DFT results

crystal	symmetry	system	method	workfunction [eV]	lab value
cubic Ir2FeAl (211) surface	Fm-3m, No. 225	-	DFT (r2SCAN)	4.57	-
Ta6NiRh	Pm-3	(321) surface, no spin	DFT (r2SCAN)	4.04	-
cubic PdPtIn2 (111) surface	Fm-3m, No. 225	-	r²SCAN+rVV10	4.51	-
ZrGa2-type TiAl2 (100) surface	-	-	DFT (r2SCAN)	4.32	-
tetragonal BaYZr3Os2SnS (001) surface	P4/nmm, No. 129	-	DFT (r2SCAN)	1.28	-
cubic platinum dioxide (111) surface	Pa-3, No. 205	-	DFT (r2SCAN)	6.82	-
Y2HfGeN2	P63/mmc	(10-10) surface	DFT (r2SCAN)	2.73	-
monoclinic Sr4Nb5O15 (20-1) surface	C2/m, No. 12	-	DFT (r2SCAN)	3.16	-
rhombohedral GdCu5In (0001) surface	R-3m, No. 166	-	DFT (r2SCAN)	3.34	-
Zr5Al3C	P63/mcm	(11-20) surface	DFT (r2SCAN)	4.42	-
orthorhombic Zr3SiC (011) surface	Cmcm, No. 63	-	DFT (r2SCAN)	3.64	-
orthorhombic Sr2AgO3 (001) surface	Immm, No. 71	-	DFT (r2SCAN)	2.57	-
monoclinic SrSc2Hf2N5 (201) surface	C2/m, No. 12	-	DFT (r2SCAN)	2.18	-
B-phase vanadium dioxide (100) surface	-	-	DFT (r2SCAN)	5.22	VO2 (P21/c): work function = 4.81 eV
orthorhombic AcNi2As2 (113) surface	Pnma, No. 62	NSP calculation	DFT (r2SCAN)	3.66	-
CrTi2N3	I4/mmm	(001) surface	DFT (r2SCAN)	2.79	-
KMo3Se3	P63/m	(11-20) surface	r²SCAN+rVV10	4.09	-
ZrSi2	Cmcm	(130) surface	DFT (r2SCAN)	4.22	ZrSi2 (Cmcm): work function = 3.95 eV
cubic Mo3As (210) surface	Pm-3n, No. 223	-	DFT (r2SCAN)	4.54	-
TiFeIrGa	F-43m	(110) surface	r²SCAN+rVV10	4.73	-
Nb4Al2C3	P63/mmc	(0001) surface	DFT (r2SCAN)	4.26	-
La6NiCu2Ge3	P21/m	(001) surface	DFT (r2SCAN)	2.56	-
Hf5Si3B	P63/mcm	(11-22) surface	DFT (r2SCAN)	3.80	-
orthorhombic ZrSn2 (101) surface	Fddd, No. 70	-	DFT (r2SCAN)	4.13	-
cubic CaCuGe3 (110) surface	Pm-3n, No. 223	-	DFT (r2SCAN)	3.56	-
hexagonal VNi5Ge3 (11-20) surface	P6_3/mcm, No. 193	-	DFT (r2SCAN)	4.78	-
PdAuIn2	Fm-3m	(311) surface	DFT (r2SCAN)	4.34	-
tetragonal Sr3Nb2O7 (103) surface	I4/mmm, No. 139	-	DFT (r2SCAN)	2.78	-
tetragonal Sc5Bi4Te (310) surface	I4/m, No. 87	-	r²SCAN+rVV10	3.87	-
hexagonal NaYPt6Au2B2 (10-11) surface	P6/mmm, No. 191	-	DFT (r2SCAN)	4.51	-
TiTaFeCoAs2	P21/m	(10-1) surface	DFT (r2SCAN)	3.97	-
charge-disproportionated calcium ferrate(IV)	-	(010) surface	DFT (r2SCAN)	5.80	-